Calculated properties

Formula; Space group; Case; Theory; Remark; Result; measured
TaSiC2; R3m; (11-20) surface, 4.8 Å film; DFT-PBE; -; electronic density of states near the Fermi level (within about 0.2 eV) 0.283 states/eV per atom; -
ordered W0.5Mo0.5O3; P4mm; F incorporated on the O sublattice (next to 1 Mo), 1 out of 24; DFT-PBEsol; -; energy of substitution -1.27 eV; -
TaNb5N6 (10-10); P-62m; t_film = 13.3 Å; MACE-MPA-0 (machine-learned potential); -; surface energy 2.45 J m⁻²; -
Hf3TiCN3; R3m; -; BLYP; -; electronic density of states near the Fermi level (within about 0.4 eV) 0.308 states/eV per atom; -
Mg2Cd (001); Cmcm; t_film = 5.0 Å; DFT-PBE; -; "nearest-neighbor distance averaged over all atoms 3.077 Å; vertical distance between the film's topmost and bottommost nuclei 2.776 Å; minimum distance between any two atoms 3.075 Å"; -
hexagonal LuSi2; -; -; DFT-r2SCAN; -; electronic density of states near the Fermi level (within about 0.4 eV) 0.447 states/eV per atom; -
Ca2N (11-20); R-3m; t_film = 10.7 Å; DFT-PBEsol; -; "nearest-neighbor distance averaged over all atoms 2.271 Å; vertical distance between the film's topmost and bottommost nuclei 8.883 Å; minimum distance between any two atoms 2.174 Å"; -
TiMoWSnS8; P-1; -; PET-MAD-S 1.6 (machine-learned potential); -; B0 44 GPa; -
wurtzite Si0.5Ge0.5; -; -; DFT-r2SCAN; -; "theoretical widest band gap in the vicinity of the Fermi level 0.680 eV; theoretical energy gap between occupied and unoccupied states 0.680 eV"; Si0.5Ge0.5 (alloy, amorphous): optical gap = 1.45 eV (film, hydrogenated a-Si,Ge:H, about 50 at.% Ge, glow discharge, Tauc plot)
4H-Ge; P63/mmc; -; HSEsol; -; theoretical energy gap 0.58 eV; -
Sn2Si4C5Ge; Cm; B incorporated on the Si sublattice (site 3 of 4), 12.5% B-doped; DFT-PBE; -; electronic density of states near the Fermi level (within about 0.4 eV) 0.064 states/eV per atom; -
D03 Fe3Ga (110); -; t_film = 6.0 Å; DFT-PBEsol; -; surface energy 2.25 J m⁻²; -
HfSi; -; (100) film, about 14 Å thick, with Pd for the outermost Hf; DFT-r2SCAN; -; electronic density of states near the Fermi level (within about 0.2 eV) 0.376 states/eV per atom; -
LiNbS3; R-3; (11-20) surface, 12.3 Å film; DFT-PBEsol; -; ionization potential 6.26 eV; -
Ti4H5; P-42m; neutral vacancy on the Ti sublattice, in the hydrogen-rich limit, using a cell of 36 atoms; DFT (LDA); doubtful: it includes the strain energy of another functional's geometry; formation energy E_f 1.73 eV; -
B20 MnSi (001); P213; t_film = 6.7 Å; DFT (LDA); -; magnetization M 0.82 Bohr magnetons per atom; -
CsCl-type RuSi; Pm-3m; Ga substituting for Si, 1 in 16; DFT-PBEsol; -; electronic density of states near the Fermi level (within about 0.4 eV) 0.153 states/eV per atom; -
wurtzite AlN; P63mc; (11-20) surface, 6.3 Å film; HSE06@PBE; -; theoretical minimum vertical band gap 4.023 eV; bulk AlN (wurtzite, P63mc): band gap = 6.2 eV (300 K, direct)
TiPt3SSe7; Pm; P incorporated on the Se sublattice (site 2 of 7), 1 out of 14; PBE+D3(BJ); -; energy of substitution 0.28 eV; -
MgNiO2 (11-20); R-3m; t_film = 7.5 Å; DFT-PBE; -; highest spin magnetic moment among all atomic sites 1.532 μ_B; -
CsCl-type NiMn; -; -; DFT-PBEsol; doubtful; ⟨vF⟩ 3.301 10⁵ m/s; -
Cu2ZnSnSTeSe2; P1; -; rev-vdW-DF2; -; ΔHf -0.36 eV per atom; -
Sn3S5Se; R3; free-standing 2D crystal, 3L; HSE06@PBE; doubtful; ionization potential 7.17 eV; -
In; R-3m; neutral vacancy, 27 atoms per supercell, pure elements as reference; DFT (LDA); doubtful; formation energy E_f 0.49 eV; In (I4/mmm): vacancy formation energy = 0.49 eV